Calculations on a shorted capacitor of monoclinic (P21/c) ZrO2 (001) between Pt(110) electrodes (8 cation planes thick, clamped to the polar phase's lattice, twofold axis a along the polar phase's long axis, fcc Pt strained to fit the film, abrupt single-domain model) with r²SCAN+rVV10 (remark: not checked against measurements) yield a minor principal strain imposed on the electrode to fit the film (positive in tension) of -5.3 % and a higher principal misfit strain in the electrode fitted to the film (+ tensile, − compressive) of -3.6 %.
With r²SCAN+rVV10, we obtain for an MFM capacitor at V = 0 (film: Pca21 HfO2 (111), both electrodes: Ru (0001)) (8 cation planes thick, hcp Ru strained to fit the film, abrupt single-domain model, polarization counted from cubic fluorite) (remark: not checked against measurements) a minor principal strain imposed on the electrode to fit the film (positive in tension) of -0.5 % and a higher principal misfit strain in the electrode fitted to the film (+ tensile, − compressive) of 2.1 %.